Simulation summary

crystal, system, functional, remark, result
O2* → 2 O* on Me-amd-precovered Ru(10-15) (2.4 Me-amd nm⁻²), "1.69 nm² cell, Me-amd: N,N'-dimethylacetamidinate", r2SCAN+rVV10//rev-vdW-DF2, the same calculation in rev-vdW-DF2 missed its lab check on clean surfaces' barriers, reverse activation barrier from the separately adsorbed products 3.82 eV
HCOOH(ads) → CHOH(ads) + O(ads) on Mo(110) at an I precoverage of 5.3 nm⁻², supercell area of 1.12 nm², RPBE//rev-vdW-DF2, -, "reverse activation barrier from the separately adsorbed products 1.01 eV; energy of the transition state less that on the clean surface, both relative to the gas 0.79 eV"
bond cleavage in Al(CH3)2Cl* yielding Al(CH3)2* and Cl* on the Al/Ni-terminated (110) facet of NiAl decorated with Ni adatoms at 22.4 nm⁻², supercell area of 0.94 nm², optB88-vdW//rev-vdW-DF2, "the same calculation in rev-vdW-DF2 missed its lab check on clean surfaces' barriers; an adsorbed state may be short-lived; the surface itself rearranges; the layer rearranges into a lower form than its reference; the layer rearranges into a higher form than its reference, and a lower one may exist", reverse activation barrier from the separately adsorbed products 0.37 eV